{"formula": "AlGa5N6", "sg": "R3", "xc": "mBJ", "CBM effective mass [mₑ]": 0.26}
{"formula": "GaAl5P6", "sg": "C222", "xc": "TASK", "calculated Eg^dir [eV]": 2.499}
{"formula": "W2CrS4Se2", "sg": "P3m1", "xc": "PBEsol+SOC", "calculated energy gap [eV]": 0.60}
{"formula": "CrMgO6Te", "sg": "P312", "xc": "PBEsol", "polycrystalline transverse sound velocity [km/s]": 3.544, "θD from elastic constants [K]": 531.7}